DFT results

We ran r²SCAN on HSE06 geometries on substitutional Ca on the Hf site paired with substitutional Ta on the Hf site (Ca(Hf)–Ta(Hf)) in m-hafnia (charge -2, spin 1/2, about C1 symmetry, nucleus: Hf with 7 O at 2.05 to 2.24 Å, 3.41 Å from the atom with the most spin) (remark: hardly checked against measurements for such a metal; the isotropic part lacks core polarization) and found that its Hf-177 isotropic HFCC is 18.4 MHz and its ¹⁷⁷Hf anisotropic hyperfine parameter b (A∥ = a + 2b) is -0.25 MHz.